Calculated properties

[r2SCAN] N vacancy in a stack of orthorhombic Hf0.5Zr0.5O2 between TiN(111) electrodes, 3.5 Å into the electrode, measured from interface 1, bonded to 6×Ti, 6.3×10¹³/cm² (remark: one site in one model; the oxide holds a little charge at the Fermi level; only its sign was checked against measurements): shift of the electron barrier (positive if the effective work function rises) = 0.02 eV